Calculated properties

compound, space group, case, method, remark, γ_surf [J m-2]
Ca1 Ge2 Zn3 (001) surface, C2/m, 13.5 Å thick film, PBEsol, -, 0.66
C4 Ti2 V3 (001) surface, C2/m, 12.7 Å thick film, HISS, doubtful: it includes the strain energy of another functional's geometry, 2.46